a collision-limit estimate on ωB97M(2)//PBE0-D3(BJ) predicts that the gas-phase reaction AuMe3(CO) → AuMe3 + CO (remark: not checked against measurements) has a log10 of an upper bound on the high-pressure rate constant in s⁻¹ (200 °C) of 7.1, a log10 of an upper bound on the high-pressure rate constant in s⁻¹ (300 °C) of 9.0 and a log10 of an upper bound on the high-pressure rate constant in s⁻¹ (400 °C) of 10.4.
a collision-limit estimate on PBE0-D3(BJ) gives the gas-phase reaction Be(OMe)2 → Be(OMe) + OMe (remark: not checked against measurements) a log10 of an upper bound on the high-pressure rate constant in s⁻¹ (200 °C) of -36.1, a log10 of an upper bound on the high-pressure rate constant in s⁻¹ (300 °C) of -26.8 and a log10 of an upper bound on the high-pressure rate constant in s⁻¹ (400 °C) of -20.2.
a collision-limit estimate on r²SCAN-D4//PBE0-D3(BJ) gives the gas-phase reaction SeH(NHtBu) → SeH + NHtBu (remark: not checked against measurements) a log10 of an upper bound on the high-pressure rate constant in s⁻¹ (200 °C) of -4.4, a log10 of an upper bound on the high-pressure rate constant in s⁻¹ (300 °C) of -0.5 and a log10 of an upper bound on the high-pressure rate constant in s⁻¹ (400 °C) of 2.3.
a collision-limit estimate on ωB97M-V//PBE0-D3(BJ) gives the gas-phase reaction Pt(iPr-fmd)2 → Pt(iPr-fmd) + iPr-fmd (iPr-fmd: N,N'-diisopropylformamidinato) (remark: not checked against measurements) a log10 of an upper bound on the high-pressure rate constant in s⁻¹ (200 °C) of -26.4, a log10 of an upper bound on the high-pressure rate constant in s⁻¹ (300 °C) of -17.9 and a log10 of an upper bound on the high-pressure rate constant in s⁻¹ (400 °C) of -12.0.
a collision-limit estimate on ωB97M-V//PBE0-D3(BJ) gives the gas-phase reaction Ge(MeCp)2 → Ge(MeCp) + MeCp (remark: not checked against measurements) a log10 of an upper bound on the high-pressure rate constant in s⁻¹ (200 °C) of -8.5, a log10 of an upper bound on the high-pressure rate constant in s⁻¹ (300 °C) of -3.4 and a log10 of an upper bound on the high-pressure rate constant in s⁻¹ (400 °C) of 0.1.
a collision-limit estimate on ωB97M(2)//PBE0-D3(BJ) predicts that the gas-phase reaction HfF3Cl → HfF3 + Cl (remark: not checked against measurements) has a log10 of an upper bound on the high-pressure rate constant in s⁻¹ (200 °C) of -39.3, a log10 of an upper bound on the high-pressure rate constant in s⁻¹ (300 °C) of -29.6 and a log10 of an upper bound on the high-pressure rate constant in s⁻¹ (400 °C) of -22.8.
a collision-limit estimate on ωB97M(2)//PBE0-D3(BJ) gives the gas-phase reaction NbCl4(NEt2) → NbCl4 + NEt2 (remark: not checked against measurements) a log10 of an upper bound on the high-pressure rate constant in s⁻¹ (200 °C) of -8.5, a log10 of an upper bound on the high-pressure rate constant in s⁻¹ (300 °C) of -3.6 and a log10 of an upper bound on the high-pressure rate constant in s⁻¹ (400 °C) of -0.1.
a collision-limit estimate on PBE0-D3(BJ) predicts that the gas-phase reaction CoBr3 → CoBr2 + Br (remark: not checked against measurements) has a log10 of an upper bound on the high-pressure rate constant in s⁻¹ (200 °C) of 0.4, a log10 of an upper bound on the high-pressure rate constant in s⁻¹ (300 °C) of 3.0 and a log10 of an upper bound on the high-pressure rate constant in s⁻¹ (400 °C) of 4.9.
a collision-limit estimate on ωB97M-V//PBE0-D3(BJ) gives the gas-phase reaction [GaF]2 → 2 GaF (remark: not checked against measurements) a log10 of an upper bound on the high-pressure rate constant in s⁻¹ (200 °C) of 6.5, a log10 of an upper bound on the high-pressure rate constant in s⁻¹ (300 °C) of 8.2 and a log10 of an upper bound on the high-pressure rate constant in s⁻¹ (400 °C) of 9.4.
a collision-limit estimate on r²SCAN-D4//PBE0-D3(BJ) predicts that the gas-phase reaction ZrF2(OH)2 → ZrF(OH)2 + F (remark: not checked against measurements) has a log10 of an upper bound on the high-pressure rate constant in s⁻¹ (200 °C) of -54.5, a log10 of an upper bound on the high-pressure rate constant in s⁻¹ (300 °C) of -42.1 and a log10 of an upper bound on the high-pressure rate constant in s⁻¹ (400 °C) of -33.4.
a collision-limit estimate on ωB97M(2)//PBE0-D3(BJ) gives the gas-phase reaction BH3(CO) → BH3 + CO (remark: not checked against measurements) a log10 of an upper bound on the high-pressure rate constant in s⁻¹ (200 °C) of 5.7, a log10 of an upper bound on the high-pressure rate constant in s⁻¹ (300 °C) of 7.7 and a log10 of an upper bound on the high-pressure rate constant in s⁻¹ (400 °C) of 9.0.
a collision-limit estimate on ωB97M(2)//PBE0-D3(BJ) gives the gas-phase reaction NbF5(NCMe) → NbF5 + MeCN (NCMe: acetonitrile) (remark: not checked against measurements) a log10 of an upper bound on the high-pressure rate constant in s⁻¹ (200 °C) of 8.4, a log10 of an upper bound on the high-pressure rate constant in s⁻¹ (300 °C) of 10.0 and a log10 of an upper bound on the high-pressure rate constant in s⁻¹ (400 °C) of 11.1.